- rhombohedral Sr2CuO2I [R-3m]: GGA-PBEsol (remark: doubtful) mh* (harmonic average over directions) 8.104 m_e